Calculated properties

| Compound | Space group | Case | Theory | Remark | Highest optical phonon frequency at Γ [cm-1] |
|---|---|---|---|---|---|
| AlRu2Ta | Fm-3m, #225 | same cell size and shape as TaCo2Al | DFT (PBEsol) | without LO-TO splitting | 375 |